Calculated properties

GaNiLa [No. 62] was studied in DFT-r2SCAN, where its average imaginary part of the interband relative permittivity (800–2500 nm) equals 35.
SnIr4Ca2Ge3 [No. 115] was studied in DFT-r2SCAN, where its ΔH_f equals -0.64 eV per atom.
Fe10Mo2Y [No. 71] was studied in DFT-r2SCAN, where its Y 4d orbital occupancy per atom equals 2.3, its occupied Y 4d band center relative to the Fermi level equals -2.46 eV, its Mo 4d orbital occupancy per atom equals 5.4, its occupied Mo 4d band center relative to the Fermi level equals -2.73 eV, its Fe 3d orbital occupancy per atom equals 6.7 and its occupied Fe 3d band center relative to the Fermi level equals -2.60 eV.
PuSc2K3S6 [No. 12] was studied in DFT-r2SCAN, where its effective electron mass at 2° to the a direction equals 25 m₀.
IrRh2S6 [No. 12] was studied in DFT-r2SCAN, where its imaginary dielectric function ε_2 (interband only) at 0.5 eV equals 3.9, its imaginary dielectric function ε_2 (interband only) at 0.75 eV equals 14, its imaginary dielectric function ε_2 (interband only) at 1 eV equals 15, its imaginary dielectric function ε_2 (interband only) at 1.25 eV equals 12, its imaginary dielectric function ε_2 (interband only) at 1.5 eV equals 11 and its imaginary dielectric function ε_2 (interband only) at 2 eV equals 13.
Within r2SCAN+rVV10, C2H14B2N2 [No. 14] is found to have a theoretical lowest direct bandgap of 6.42 eV.
TiBi2O5 [No. 15] was studied in r2SCAN shifted to the HSE06 gap, where its refractive index at 589 nm for light polarized along b equals 2.27, its n_c(589 nm) equals 2.29 and its refractive index n at 589 nm for polarisation normal to (100) equals 2.30.
ZnAgBaF7 [No. 14] was studied in DFT-r2SCAN, where its pressure derivative of the band gap equals -5.9 meV/GPa, its theoretical band-gap deformation potential dE_g/d ln V equals 0.35 eV, its theoretical volume deformation potential of the minimum direct band gap equals 0.34 eV, its d ln μ/d ln V of the magnetic moment μ equals 0.00 and its hydrostatic bulk modulus equals 58.9 GPa.
Within DFT-r2SCAN, Ga2Nb3Ti [No. 65] is found to have an absorption cross section per unit volume of a small sphere in water from 400 to 700 nm of 12 μm²/μm³ and an absorption cross section per unit volume of a small sphere in water from 700 to 1350 nm of 4.3 μm²/μm³.
Within DFT-r2SCAN, ZnPdCoTi [No. 99] is found to have an imaginary dielectric function ε_2 (interband only) at 0.5 eV of 44, an imaginary dielectric function ε_2 (interband only) at 0.75 eV of 22, an imaginary dielectric function ε_2 (interband only) at 1 eV of 22, an imaginary dielectric function ε_2 (interband only) at 1.25 eV of 17, an imaginary dielectric function ε_2 (interband only) at 1.5 eV of 21 and an imaginary dielectric function ε_2 (interband only) at 2 eV of 25.
Within DFT-r2SCAN, ZnP [No. 2] is found to have an absorption cross section per unit volume of a small sphere in water from 400 to 700 nm of 4.4 μm²/μm³ and an absorption cross section per unit volume of a small sphere in water from 700 to 1350 nm of 1.2 μm²/μm³.
Within r2SCAN+rVV10, AlSbTe3 [No. 11] is found to have an average Al Bader charge of 1.97 e, an average Sb Bader charge of 0.65 e and an average Te Bader charge of -0.87 e.
Within r2SCAN+rVV10, RbHg2TcBr8 [P-1] is found to have a magnitude of the Tc quadrupole coupling constant of 51.8 MHz and a max. NQR freq. (Tc) of 8.61 MHz.
TlAgPuBr6 [P-31c] was studied in r2SCAN+rVV10, where its convex hull distance ΔE_hull equals 37 meV per atom, its cohesive energy equals 3.19 eV per atom, its density ρ equals 5.51 g/cm³ and its formation energy with SOC equals -1.166 eV per atom.
Co7Y2B3 [No. 191] was studied in DFT-r2SCAN, where its average Y Bader charge equals 1.64 e, its average Co Bader charge equals -0.25 e and its average B Bader charge equals -0.50 e.
Ni12Ho2P7 [No. 174] was studied in DFT-r2SCAN, where its first-neighbor distance r(Ni–P) equals 2.13 Å and its first-neighbor distance r(Ho–P) equals 2.84 Å.
EuCuSF [P4/nmm] was studied in DFT-r2SCAN, where its average Eu Bader charge equals 1.59 e, its average Cu Bader charge equals 0.41 e, its average S Bader charge equals -1.16 e and its average F Bader charge equals -0.84 e.
Within DFT-r2SCAN, In5Mg2 [No. 15] is found to have a free-carrier plasma frequency of 6.86 eV, an RMS Fermi velocity of 10.2 ×10⁵ m/s, a figure of merit ρ_0λ of 11.3 ×10⁻¹⁶ Ω m², a smallest intraband plasma frequency of 6.60 eV, a ħω_p (max) of 7.20 eV and a ρ_0λ along the best axis of 10.4 ×10⁻¹⁶ Ω m².
Within r2SCAN+U, wolframite-type manganese(II) molybdate is found to have a convex hull distance ΔE_hull of 0.0 meV per atom and a density ρ of 5.20 g/cm³. Measurements on MnMoO4 (C2/m) find a density of 4.05 g/cm³.
Ni2LaCaP2 [No. 164] was studied in DFT-r2SCAN, where its absorption cross section per unit volume of a small sphere in water from 400 to 700 nm equals 21 μm²/μm³ and its absorption cross section per unit volume of a small sphere in water from 700 to 1350 nm equals 9.3 μm²/μm³.
Within DFT-r2SCAN, HoCuW2O8 [P2/c] is found to have a hole eff. mass (10° from c) of 1.6 m₀, an effective mass of holes at 10° to the bc-plane normal of 4.1 m₀ and a hole mass along the b-axis of 11 m₀.
Within DFT-r2SCAN, NbRhGe [P-6m2] is found to have a R(450 nm) of 59 %, a R(550 nm) of 59 %, a R(633 nm) of 54 % and a R(650 nm) of 54 %.
Within DFT-r2SCAN, CuZrSi [No. 129] is found to have a volume per atom of 15.6 Å3/atom.
AgSeH [No. 39] was studied in r2SCAN+rVV10, where its ΔH_f equals -0.03 eV per atom.